Simulation summary

[r2SCAN] Zr2TiN2 (R-3m) (remark: the magnetic order is undecided): largest local moment = 0.03 μ_B, volume magnetization μ0M = 0.03 T, abs((N_↑ − N_↓)/(N_↑ + N_↓)) at EF = 15 %